Simulation summary

According to PBEsol on HSE06 geometries, a Ge_{Al}-Ge_{Al} pair in sapphire (Al2O3) (charge +1, spin 1/2, about C3 symmetry, nucleus: O with 4 Al at 1.85 to 1.97 Å, 4.19 Å from the atom with the most spin, mean of 3 alike) (remark: this charge is never the stable one) has a ¹⁷O isotropic hyperfine coupling constant of -4.96 MHz, a ¹⁷O dipolar hyperfine coupling T (A∥ = a_iso + 2T) of -0.64 MHz, an eQV_zz/h at the ¹⁷O nucleus of 2.09 MHz and a site spin magnetisation (Voronoi-cell integration) of 0.004 electrons.
According to r2SCAN on HSE06 geometries, a N_{O}-Sc_{Hf} pair in baddeleyite-type HfO2 (charge +1, spin 1/2, on the O site with 3 Hf at a mean 2.08 Å, about C1 symmetry, nucleus: O with 1 N at 1.39 Å, 2 Hf at 2.25 to 2.26 Å and 1 Sc at 2.26 Å, 1.39 Å from the atom with the most spin) (remark: in a test radical the isotropic part was over 25% off the all-electron value) has a ¹⁷O isotropic hyperfine coupling constant of -23.1 MHz and a ¹⁷O dipolar hyperfine coupling T (A∥ = a_iso + 2T) of -20.4 MHz.